[hybrid DFT (HSE06)] Ca4SrBaSeTe5 (Cm, No. 8), (1+1) SL: formation energy = -1.91 eV/atom
[RPA@r²SCAN] Al4RhPd (P4/mmm, No. 123), (1+1) SL: formation energy = -0.64 eV/atom
[TM] RuC2 (Pmmn, No. 59) (remark: doubtful: it relaxed to a cell whose proportions differ from the given one's by over 8%): formation energy = 0.52 eV/atom
[RPA@r²SCAN] Ti2LiNaS4 (P2/m, No. 10), (1+1) SL: formation energy = -1.62 eV/atom
[DFT-LDA] CrFePt6 (P4/mmm), 1 + 1 superlattice: formation energy = -0.15 eV/atom
[DFT (PBEsol)] La2PdPtGe4 (C2/m), 2 + 2 superlattice: formation energy = -0.93 eV/atom
[hybrid DFT (HSE06)] AgTi2Zr2 (Cmmm, No. 65), (1+1) SL: formation energy = 0.05 eV/atom
[SCAN+rVV10] AuAgPdSe (Amm2, No. 38), (1+1) SL (remark: doubtful: it includes the strain energy of another functional's geometry): formation energy = -0.06 eV/atom